First-principles data

compound; space group; method; net magnetic moment μ [Bohr magnetons per atom]
Sr2Eu(BO3)2; C2/m; DFT-r2SCAN; 0.64
EuGa2As2O7; R32; DFT-r2SCAN; 0.58
SrGaTcO5; C2/c; DFT-r2SCAN; 0.00
KAmPO4; Pnma; DFT-r2SCAN; 0.00
UV2O6; P42/mnm; r2SCAN+U; 0.44
CsCrP2O2Se4S; C2; r2SCAN+rVV10; 0.00
KNiPaS4; P-1; DFT-r2SCAN; 0.00
CsRbAgF4; Cmcm; DFT-r2SCAN; 0.14